First-principles data

Task: estimate the LDA result for Mo₂STe₃ (space group P3m1).
Answer: calculated Eg^dir 0.563 eV